With r2SCAN ΔSCF on r2SCAN+rVV10 geometries, we obtain for a surface Ir atom (bonded to 9 Ir, and to O of the adsorbate; 1.2 Å below the adsorbate-free surface's top heavy atom; one of 2 alike) beside reacted CF3COOH (split into C2F3O2 (on Ir) and H (on O)) on p(2×2)-O/Ir(111) (0.25 ML, fcc hollow) (coverage = 0.98/nm2) (remark: its lab check passed, but had no case like this; other products may be lower) a core-level Ir 4f7/2 binding energy (from the Fermi level, calibrated to one measured line) of 60.59 eV, a core-level Ir 4f7/2 binding-energy shift (relative to the substrate's own line) of -0.22 eV, an initial-state part of the Ir 4f7/2 shift (relative to the substrate's own line) of -0.27 eV and a final-state (screening) part of the Ir 4f7/2 shift (relative to the substrate's own line) of 0.05 eV.